| compound | symmetry | functional | result |
|---|---|---|---|
| Y2AuAs | Cmcm | DFT-r2SCAN | Y–As nearest-neighbor distance 2.82 angstrom; Y–Au nearest-neighbor distance 2.95 angstrom |
| KPu2Br5 | Immm | r²SCAN+rVV10 | hull distance 15 meV per atom; E_coh 3.81 eV per atom; density 6.37 g cm⁻³; formation energy with SOC -1.773 eV per atom |